{"compound": "Cd3HgMg2O6", "space_group": "P1", "method": "revTPSS", "remark": "doubtful: it includes the strain energy of another functional's geometry", "formation energy referenced to the Cmc21 phases of Hg2MgO3 and Cd2MgO3 [meV atom⁻¹]": -1.180}
{"compound": "Mg2Hg3CdO6", "space_group": "No. 1", "method": "MS0", "remark": "doubtful: it includes the strain energy of another functional's geometry", "formation energy referenced to the Cmc21 phases of Hg2MgO3 and Cd2MgO3 [meV atom⁻¹]": -2.135}